Task: estimate the r²SCAN+rVV10 result for the (0001) surface of Ti2AlN in P63/mmc.
Answer: surface energy 2.56 J/m²

Q: What does r²SCAN+rVV10 give for the (001) surface of Ra3ScPo2S3 in Fmm2?
A: The surface energy is 0.35 J/m².